crystal & space group & method & elastic constant C44 [GPa] & Poisson's ratio (Hill average) & longitudinal speed of sound in a polycrystal [km/s] & transverse speed of sound in a polycrystal [km/s] & elastic Debye temperature [K] \\
\hline
ZnHfAs2 & R-3m & SevenNet-l3i5 (machine-learned potential) & 6.32 & 0.419 & 3.588 & 1.338 & 167.9 \\